a CaNiZnSi₂(001) slab (space group I4̄m2) (top layer Ca, then Si) was studied in r2SCAN meta-GGA, where its work function equals 2.56 eV.